First-principles data

Cr2Al3(001) slab (P4_132, No. 213), 9.7 Å thin film | PBEsol (remark: doubtful) | work function Φ: 4.35 eV